Computed values

Q: What does HSE06-D3//r2SCAN+rVV10 give for Sn(NMe2)4 adsorbed on Ge(100)-(2×1), with one Cl on each dimer atom (coverage 0.78 per nm², intact) (remark: not checked against measurements; the gap nearly closes, so it's sensitive to the cell and method; at best metastable, as a reacted form is lower in r2SCAN+rVV10)?
A: The ΔE_ads (negative means binding) is -0.62 eV.

Q: What does rev-vdW-DF2//r2SCAN+rVV10 give for H2O adsorbed on AlN(10-10), with one F on each top Al and one H on each top N (coverage 1.08 per nm², intact) (remark: not checked against measurements)?
A: The ΔE_ads (negative means binding) is -0.60 eV.

Task: estimate the r2SCAN+rVV10 result for atomic N adsorbed on fluorinated anatase TiO2(101), with 5.2 terminal F and 5.2 bridging F per nm² (coverage 0.86 per nm²) (remark: not checked against measurements; a bond of the surface opens).
Answer: ΔE_ads (negative means binding) -1.03 eV and adsorption energy E_ads, with ½ E(N₂) as the adsorbate reference 3.76 eV

Task: estimate the RPBE//rev-vdW-DF2 result for Br adsorbed on the Al/Sc-terminated (111) surface of Al₃Sc with 12.1 preadsorbed N atoms per nm² (1.16 nm² cell) (remark: the same calculation in rev-vdW-DF2 missed its lab check on clean surfaces; the surface itself rearranges; the layer rearranges into a lower form than its reference; an adsorbed state may be short-lived; the layer has a lower arrangement that the search missed; may include a further rebuilding of the surface).
Answer: binding energy to the surface (negative if bound) -3.76 eV and shift in adsorption energy vs. the clean surface (positive if weaker) -0.73 eV

Q: What does ωB97M-V//r2SCAN+rVV10 give for HexSH adsorbed on amorphous Al2O3 with 7.2 OH per nm² (coverage 0.45 per nm², intact) (remark: not checked against measurements; one small patch, and a learned potential made the glass; the surface is metastable, as it has a lower form)?
A: The ΔE_ads (negative means binding) is -1.13 eV.

Q: What does rev-vdW-DF2 give for the H₂ adsorbate on the N/Ti-terminated TiN(100) facet (remark: this method missed its lab check)?
A: The binding energy to the surface (negative if bound) is -0.12 eV.

Q: What does r2SCAN+rVV10 give for HNMe2 adsorbed on Co(0001), with a full layer of H in fcc hollows (coverage 1.19 per nm², intact) (remark: not checked against measurements; at best metastable, as a reacted form is lower in r2SCAN+rVV10)?
A: The ΔE_ads (negative means binding) is -0.51 eV.

Q: What does rev-vdW-DF2//r2SCAN+rVV10 give for TaCl₅ adsorbed on OH-terminated amorphous SiO₂ (4.1 OH nm⁻²) (coverage 0.69 per nm², intact) (remark: the same calculation in r2SCAN+rVV10 missed its lab check; one small patch, and a learned potential made the glass; the surface is metastable, as it has a lower form)?
A: The ΔE_ads (negative means binding) is -1.01 eV.

Q: What does HSE06-D3//r2SCAN+rVV10 give for SiMe3(OEt) adsorbed on amorphous HfO2 with 6.7 OH per nm² (coverage 0.84 per nm², intact) (remark: not checked against measurements; one small patch, and a learned potential made the glass)?
A: The ΔE_ads (negative means binding) is -1.44 eV.

Q: What does RPA@PBEsol//r2SCAN+rVV10 give for SiMe3(NMe2) adsorbed on Ru(0001), with a full layer of H in fcc hollows (coverage 0.99 per nm², intact) (remark: not checked against measurements)?
A: The ΔE_ads (negative means binding) is -0.43 eV.

Task: estimate the ωB97M-V//r2SCAN+rVV10 result for NEt3 adsorbed on hydroxylated monoclinic ZrO2(-111), with 4.5 bridging OH per nm² (coverage 0.75 per nm², intact) (remark: not checked against measurements).
Answer: ΔE_ads (negative means binding) -1.10 eV

Q: What does RPBE-D3//r2SCAN+rVV10 give for Ti(NMe2)4 adsorbed on Si(100)-(2×1), with one OH and one H on each dimer, and every OH on the same side of the row (coverage 0.85 per nm², intact) (remark: not checked against measurements)?
A: The ΔE_ads (negative means binding) is -0.85 eV.

Task: estimate the HSE06-D3//r2SCAN+rVV10 result for AlCl3 adsorbed on β-Si3N4(10-10) with 4.5 NH2 and 4.5 NH per nm² (coverage 0.76 per nm², intact) (remark: not checked against measurements; counts from the monomer, though the vapour can be largely dimers).
Answer: ΔE_ads (negative means binding) -2.89 eV

Q: What does r2SCAN+rVV10 give for trimethyl(pyrrolidino)silane adsorbed on bare RuO2(110) (coverage 0.85 per nm², intact) (remark: this method missed its lab check; the slab's magnetism is unchecked; the slab's magnetism is probably much exaggerated; at best metastable, as a reacted form is lower in r2SCAN+rVV10)?
A: The ΔE_ads (negative means binding) is -1.82 eV.

Q: What does RPA@PBEsol//r2SCAN+rVV10 give for acetic acid adsorbed on a free monolayer of MoS2 (coverage 0.72 per nm², intact) (remark: not checked against measurements)?
A: The ΔE_ads (negative means binding) is -0.24 eV.

Task: estimate the r2SCAN+rVV10 result for acetic acid adsorbed on hydroxylated hexagonal La2O3(0001), with 10.0 OH per nm² (coverage 0.83 per nm², intact) (remark: not checked against measurements; one of several forms of this termination; the surface is metastable, as it has a lower form; at best metastable, as a reacted form is lower in r2SCAN+rVV10; a bond of the surface opens).
Answer: ΔE_ads (negative means binding) -0.88 eV

Task: estimate the vdW-DF2 result for Mn(EtCp)2 adsorbed on bare Cu(111) (coverage 0.67 per nm², intact) (remark: the same calculation in r2SCAN+rVV10 missed its lab check).
Answer: ΔE_ads (negative means binding) -0.90 eV

Task: estimate the RPBE-D3//r2SCAN+rVV10 result for H₂O adsorbed on OH-terminated amorphous InGaZnO₄ (6.9 OH nm⁻²) (coverage 0.86 per nm², intact) (remark: not checked against measurements; one small patch, and a learned potential made the glass; the surface is metastable, as it has a lower form).
Answer: ΔE_ads (negative means binding) -0.73 eV

Task: estimate the rev-vdW-DF2 result for SiH3(NEt2) adsorbed on Ir(111), with a quarter layer of O in fcc hollows (2×2) (coverage 0.98 per nm², intact) (remark: not checked against measurements; at best metastable, as a reacted form is lower in r2SCAN+rVV10).
Answer: ΔE_ads (negative means binding) -1.04 eV

Task: estimate the r2SCAN+rVV10//rev-vdW-DF2 result for HI adsorbed on Ni/Si-terminated NiSi(111) (remark: the same calculation in rev-vdW-DF2 missed its lab check; some starts fell apart, so it may be short-lived).
Answer: binding energy to the surface (negative if bound) -0.41 eV

Task: estimate the r2SCAN+rVV10//rev-vdW-DF2 result for MoOI₂ adspecies on the Si termination of Mo₃Si(110) (remark: the same calculation in rev-vdW-DF2 missed its lab check).
Answer: binding energy to the surface (negative if bound) -4.69 eV and ΔE_f [Mo(s), HI(g), H₂O(g), H₂(g) reference] -3.89 eV

Task: estimate the optB88-vdW//rev-vdW-DF2 result for RhCl(CO)2 adsorbed on Rh(111) precovered with 6.0 O per nm² (1.01 nm² cell) (remark: the same calculation in rev-vdW-DF2 missed its lab check on clean surfaces).
Answer: binding energy to the surface (negative if bound) -2.62 eV and shift in adsorption energy vs. the clean surface (positive if weaker) 0.92 eV

Task: estimate the optB88-vdW//rev-vdW-DF2 result for adsorbed cyclo[CH₂CH₂CH₂CH₂CH₂] on the Si-terminated NiSi₂(111) surface (remark: the same calculation in rev-vdW-DF2 missed its lab check).
Answer: binding energy to the surface (negative if bound) -0.49 eV and formation energy (reference species: CH₄(g), H₂(g)) 2.98 eV

Task: estimate the HSE06-D3//r2SCAN+rVV10 result for HfCl₄ on the unhydroxylated, clean rutile SnO₂(110) slab (coverage 0.78 per nm², intact) (remark: not checked against measurements; partly dissociated, with a bond stretched by over 18%; depends on the slab's thickness; at best metastable, as a reacted form is lower in r2SCAN+rVV10).
Answer: ΔE_ads (negative means binding) -3.46 eV